Task: estimate the r²SCAN result for a neutral Se interstitial in In3Se2 (space group Fdd2) (30-atom cell).
Answer: density of states within about 0.4 eV of the Fermi energy 0.207 states/eV per atom